DFT results

Task: estimate the r²SCAN result for V12IrGe3 (space group Pmmm).
Answer: G 92.7 GPa, Young's modulus E 242 GPa, Poisson's ratio ν 0.31, volumetric mass density 7.97 g/cm3, B 211 GPa and AU 0.11

Task: estimate the r²SCAN result for HfRhPt2 (space group No. 123).
Answer: G 121 GPa, Young's modulus E 313 GPa, Poisson's ratio ν 0.29, volumetric mass density 17.8 g/cm3, B 250 GPa and AU 0.25